DFT results

NaAg3Sb4Se7S [R3m]
functional: PBEsol
enthalpy of mixing ΔH_mix from the R3m end members Ag₄Sb₄Se₇S and Na₄Sb₄Se₇S: 12.69 meV atom⁻¹